| crystal | space group | theory | result |
|---|---|---|---|
| NaHfO(PO4) | C2/c | r²SCAN | absolute value of eQV_zz/h at the hafnium nucleus 4276 MHz; highest pure quadrupole resonance frequency of hafnium 909 MHz; Vzz at the P nucleus -0.60 ×10²¹ V/m²; phosphorus electric field gradient (EFG) asymmetry parameter 0.37 |
| LaBiRu2O7 | Imma | r²SCAN | absolute value of eQV_zz/h at the bismuth nucleus 121 MHz; highest pure quadrupole resonance frequency of bismuth 20.2 MHz |
| TcThBa2O6 | Fm-3m, #225 | r²SCAN | absolute value of eQV_zz/h at the thorium nucleus 4.59 MHz; highest pure quadrupole resonance frequency of thorium 1.38 MHz; Vzz at the Tc nucleus 0.10 ×10²¹ V/m²; technetium electric field gradient (EFG) asymmetry parameter 0.00; absolute value of eQV_zz/h at the technetium nucleus 0.310 MHz; highest pure quadrupole resonance frequency of technetium 0.052 MHz |
| BaLaMg2In2 | P-3m1 | r²SCAN | absolute value of eQV_zz/h at the lanthanum nucleus 14.8 MHz; highest pure quadrupole resonance frequency of lanthanum 3.17 MHz; Vzz at the Mg nucleus 1.52 ×10²¹ V/m²; magnesium electric field gradient (EFG) asymmetry parameter 0.00; absolute value of eQV_zz/h at the magnesium nucleus 7.29 MHz; highest pure quadrupole resonance frequency of magnesium 2.19 MHz |
| La2MnGa10 | I4/mmm | r²SCAN | absolute value of eQV_zz/h at the manganese nucleus 32.7 MHz; highest pure quadrupole resonance frequency of manganese 9.82 MHz |
| In2HfSc5 | Pbam, #55 | r²SCAN | absolute value of eQV_zz/h at the indium nucleus 6.32 MHz; highest pure quadrupole resonance frequency of indium 1.05 MHz |
| Bi2NiSc6 | P-62m, #189 | r²SCAN | absolute value of eQV_zz/h at the bismuth nucleus 30.5 MHz; highest pure quadrupole resonance frequency of bismuth 5.08 MHz |
| AlPtZr | P-62c, #190 | r²SCAN | absolute value of eQV_zz/h at the aluminum nucleus 2.97 MHz; highest pure quadrupole resonance frequency of aluminum 0.844 MHz |